Simulation summary

compound, system, functional, adsorbate net charge from Bader charge analysis [e], change in surface work function after adsorption [eV], highest harmonic vibrational frequency of the adsorbate [1/cm]
PF3 adsorbed on Mo(110) with an O precoverage of 6.8 nm⁻², 1.75 nm² cell, rev-vdW-DF2, -0.25, 0.16, 800
H adatom on the Ru(0001) surface with an initial CH areal density of 9.8 nm⁻², 1.02 nm² cell, rev-vdW-DF2, -0.24, 0.00, 1202